Task: estimate the r²SCAN+rVV10 result for Te$_{2}$S$_{3}$ [P2$_{1}$, #4].
Answer: volume 29.9 Å³/atom